Calculated properties

Fm-3m LaMg3(100) on I4/mmm Bi2O2Se(112)
functional: r2SCAN+rVV10 with HSE06 band edges
remark: this method failed a lab check: a barrier's change between two metals on one substrate
p-type SBH: 1.65 eV

monolayer ZrS2 stacked on monolayer MoTe2
functional: HSE06 with r2SCAN's spin-orbit shift
remark: unreliable, as it has next to no gap
calculated band gap E_g of MoTe2: 1.367 eV
calculated band gap E_g of ZrS2: 1.981 eV